Computed values

1. ZrNb4VN6 (R3): HISS density of states within about 0.4 eV of the Fermi level 0.232 states/eV per atom
2. rock-salt scandium monosulfide (Fm$\bar{3}$m), Nb atom occupying a Sc lattice site, 1 in 16: DFT (r2SCAN) density of states within about 0.4 eV of the Fermi level 0.563 states/eV per atom
3. Fe$_{4}$SiGe$_{3}$ (Im$\bar{3}$m): DFT (PBEsol) calculated band gap 0.0 eV
4. ScPtIn2 (Cmcm), (001) surface, 15.1 Å film: r2SCAN+SOC (remark: doubtful: it includes the strain energy of another functional's geometry) surface energy 1.3 J/m2
5. Sr-Cu-Al compound Sr$_{4}$Cu$_{2}$Al$_{3}$ (C2/m), (110)-oriented surface, 7.8 Å film: DFT (PBEsol) work function 2.5 eV
6. Ta2Nb2W7Mo (P3m1): DFT (PBEsol) density of states within about 0.4 eV of the Fermi level 0.480 states/eV per atom
7. Li4CdP2 (R-3m), neutral Li-on-Cd antisite, 28-atom cell, from the pure elements: DFT (PBEsol) formation energy 0.2 eV
8. Cs4SeSO6 (P3m1): hybrid DFT (HSE06) energy of mixing from Cs2SO3 and Cs2SeO3 in the P-3m1 structure 1.116 meV/atom
9. zirconium mercury sulfide ZrHgS$_{2}$ (C2/c), (100)-oriented surface, 6.2 Å film: DFT (r2SCAN) surface energy 0.4 J/m2
10. AuAsO3 (C2/m), neutral O vacancy (2-fold site), 30-atom cell: SG4 calculated gap between filled and empty levels 0.000 eV
11. Mg8Ag2In (Imm2), (010) surface, 14.2 Å film: DFT (LDA) (remark: doubtful) density of states within about 0.2 eV of the Fermi level 0.456 states/eV per atom
12. Ta-Nb-Rh compound Ta$_{5}$NbRh$_{2}$ (P$\bar{4}$m2), neutral missing Ta atom (site 1 of 2), 32-atom cell: DFT (r2SCAN) density of states within about 0.4 eV of the Fermi level 0.699 states/eV per atom